Calculated properties

G0W0@ωB97X-D3(BJ)//ωB97X-D3(BJ) predicts that gaseous Fe(iPr-amd) (name: (N,N'-diisopropylacetamidinato)iron) (remark: not checked against measurements; a ground state's spin is unsure) has a binding energy of the occupied level numbered 25 from the HOMO, degenerate sets counted once of 13.9 eV, a binding energy of the occupied level numbered 26 from the HOMO, degenerate sets counted once of 14.0 eV, a binding energy of the occupied level numbered 27 from the HOMO, degenerate sets counted once of 14.3 eV, a binding energy of the occupied level numbered 28 from the HOMO, degenerate sets counted once of 14.7 eV, a binding energy of the occupied level numbered 29 from the HOMO, degenerate sets counted once of 14.8 eV and a binding energy of the occupied level numbered 30 from the HOMO, degenerate sets counted once of 15.1 eV.